DFT results

Formula, Symmetry, Case, Theory, Surface energy [J/m²]
monoclinic As1 In1 Te3, P21/c, (100) slab, r2SCAN meta-GGA, 0.04